At the r²SCAN+rVV10 level, Ga4CaO7 in C2/c shows an effective mass of electrons of 0.38 mₑ. According to DD-r²SCANH, DySiO in R-3m (remark: 4f levels left out) has a smallest vertical gap relative to the band gap E_g, both from DD-r2SCANH of 0.43 eV. According to r²SCAN, against HSE06's band edges, a Cu-for-Al substitution (CuAl) in Al3GaP4 in P-43m has a donor level below the CBM of 2.10 eV and a deepest defect level measured from the nearest band edge of 0.90 eV. According to DFT-r2SCAN, the (10-13) surface of YHf2N3 in P-3m1 has an E_surf of 1.78 J/m^2.